Computed values

Cd3WN4 in I-42m / RPA@r2SCAN (remark: doubtful: it includes the strain energy of another functional's geometry) / heat of formation: 0.04 eV/atom
Ga2AlF6 in C2/m / DFT (PBEsol) / heat of formation: -2.57 eV/atom
V2Se3SH2 in No. 160 / r2SCAN+D3(BJ) / heat of formation: -0.65 eV/atom
Ag5Pd5Sn2 in No. 47, Pmmm ordering, 33% unlike pairs / DFT (PBEsol) / heat of formation: -0.21 eV/atom